Calculated properties

- tetragonal ZrGe2O6 (space group P42/mnm), neutral O vacancy, O-rich: r2SCAN defect formation enthalpy ΔHf 4.73 eV
- Zn15Hf16RuO48 (space group P1): r2SCAN bulk modulus B 191 GPa